| formula | space group | method | remark | result |
|---|---|---|---|---|
| Bi2 S1 Se2 | R-3m, No. 166 | r2SCAN + SOC | The undoped crystal's own electrons and holes change the coefficient by 10 μV/K or more up to 10¹⁸ per cm³ at 300 K, up to 10¹⁹ at 600 K and up to 10²⁰ at 900 K, and the second set's often at heavier doping and lower temperature too. Those values, of which some even have their sign reversed, hang on the gap, and on giving electrons and holes the same relaxation time. r2SCAN usually makes a gap too narrow. HSE06 gives these bands a gap of 0.13 eV | thermoelectric power of the undoped crystal at 600 K -40 uV/K; thermoelectric power of the undoped crystal at 900 K -22 uV/K |
| β-GaS | P6₃/mmc, No. 194 | r2SCAN + SOC | - | thermoelectric power of the undoped crystal at 900 K -105 uV/K |
| Cu1 S1 Sr1 Te2 Y1 | Cmcm, No. 63 | r2SCAN + SOC | The undoped crystal's own electrons and holes change the coefficient by 10 μV/K or more up to 10¹⁸ per cm³ at 900 K, and the second set's often at heavier doping and lower temperature too. Those values hang on the gap, and on giving electrons and holes the same relaxation time. r2SCAN usually makes a gap too narrow. HSE06 gives these bands a gap of 1.04 eV | undoped a-axis Seebeck coefficient at 300 K 47 uV/K; undoped thermopower at 300 K with ∇T along b 36 uV/K |
| Cs1 Ga7 | R-3m, No. 166 | HSE06 + SOC | - | undoped a-axis Seebeck coefficient at 300 K -34 uV/K; undoped a-axis Seebeck coefficient at 900 K -49 uV/K |
| Cu2InGaSe4 | I-42m | HSE06 + SOC | - | thermoelectric power of the undoped crystal at 600 K -478 uV/K; thermoelectric power of the undoped crystal at 900 K -307 uV/K |
| La2AuP2O | C2/m | HSE06 + SOC | - | thermoelectric power of the undoped crystal at 300 K -100 uV/K |
| In3 La1 Te6 Y2 | C2/m, No. 12 | r2SCAN + SOC | The undoped crystal's own electrons and holes change the coefficient by 10 μV/K or more up to 10¹⁸ per cm³ at 300 K, up to 10¹⁹ at 600 K and up to 10¹⁹ at 900 K, and the second set's often at heavier doping and lower temperature too. Those values hang on the gap, and on giving electrons and holes the same relaxation time. r2SCAN usually makes a gap too narrow. HSE06 gives these bands a gap of 0.28 eV | Seebeck coeff. (intrinsic, 3rd most conductive direction, 600 K) 9 uV/K |
| Cd1 In4 Sb4 Se1 | R3m, No. 160 | HSE06 + SOC | - | Seebeck coefficient Sc of the undoped material at 300 K -235 uV/K; Seebeck coefficient Sc of the undoped material at 600 K -198 uV/K; Seebeck coefficient Sc of the undoped material at 900 K -186 uV/K |
| Al2 O6 W1 | P4₂/mnm, No. 136 | r2SCAN + SOC | - | undoped a-axis Seebeck coefficient at 900 K 266 uV/K; Seebeck coefficient Sc of the undoped material at 900 K -700 uV/K |
| Ba1 Cu1 La1 Se3 | Cmcm, No. 63 | r2SCAN + SOC | - | undoped a-axis Seebeck coefficient at 600 K -611 uV/K; undoped thermopower at 600 K with ∇T along b -456 uV/K; Seebeck coefficient Sc of the undoped material at 600 K -464 uV/K |
| As1 Bi3 S3 | P2₁/m, No. 11 | HSE06 + SOC | - | Seebeck coefficient S of the undoped material in its most conductive direction at 900 K -2 uV/K |
| Ag1 Ba1 F1 Te1 | P4/nmm, No. 129 | r2SCAN + SOC | - | thermoelectric power of the undoped crystal at 900 K -368 uV/K |